First-principles data

r²SCAN gives AgMgO2 [Cmmm] an elastic stiffness C44 of 65.2 GPa, an elastic stiffness C55 of 24.0 GPa and an elastic stiffness C66 of 18.8 GPa.
r²SCAN+rVV10 gives monoclinic La₄SnBi₂Se [No. 10] an elastic stiffness C46 of 17.7 GPa.
r²SCAN predicts that monoclinic La₂RhGa [No. 11] has an elastic stiffness C46 of -1.1 GPa.
r²SCAN predicts that orthorhombic V₆WMo [No. 38] has an elastic stiffness C11 of 273 GPa, an elastic stiffness C12 of 133 GPa, an elastic stiffness C13 of 175 GPa, an elastic stiffness C22 of 317 GPa, an elastic stiffness C23 of 119 GPa and an elastic stiffness C33 of 273 GPa.